Simulation summary

With DFT-PBEsol, we obtain for a neutral oxygen vacancy (next to 1 Ga and 1 Ta) in Ba₂GaTaO₆ (P4/mmm) (relative to the pure elements, supercell of 30 atoms) an energy of formation of 5.47 eV.

With DFT-r2SCAN, we obtain for bromine on the chlorine site in hydrophilite (CaCl₂) (1 in every 16 substituted) a lattice constant a of 6.262 angstrom, a b-axis lattice constant of 6.520 angstrom, a length of lattice vector c of 4.169 angstrom, an average nearest-neighbor distance at the 3-coordinate dopant site of 2.870 angstrom and a relative change in volume per atom of 0.675 %.

With HSEsol, we obtain for a (112̄0)-oriented surface of Hg₂ZnS₂Se (P3m1) (t_film = 8.3 Å) a calculated band-gap energy of 1.73 eV.

Calculations on ZnSnN₂ (R3m) with PET-OMat-S (machine-learned potential) yield a volume of 14.0 Å³ per atom.